perovskite-structured SrTiO₃, (001) film at -2% biaxial strain, space group I4cm, pseudocubic axes a ≤ b
functional: r2SCAN+rVV10
remark: not checked against measurements; omits the quantum motion that keeps real SrTiO3 non-polar
average polar displacement of Ti along a: 0.000 Å
site-averaged Ti polar displacement δ_b: 0.000 Å
polar displacement parallel to c averaged over titanium sites: 0.109 Å

rutile TiO₂ with 1 Ti replaced by Ba and 2 O by F in a supercell of 8 formula units, lowest arrangement found, stress-free, space group Imm2, the ideal rutile cell's axes a ≤ b
functional: PBEsol
remark: not checked against measurements; the rutile cell is partly reconstructed; undoped rutile TiO2 comes out much too soft; includes local shifts around the defects
average polar displacement of Ti along a: 0.018 Å
site-averaged Ti polar displacement δ_b: 0.018 Å
polar displacement parallel to c averaged over titanium sites: 0.000 Å
polarization P from ionic displacements and formal charges: 7.2 μC/cm²